Calculated properties

When Fe2O3 [C2/c] is calculated with r2SCAN+U+rVV10, the lead of the lowest order, collinear or not, over parallel spins is 266 meV per magnetic atom.
When Fe4Pt9Au3 [Pm-3m, #221] is calculated with r²SCAN, the lead of the lowest order, collinear or not, over parallel spins is 91 meV per magnetic atom.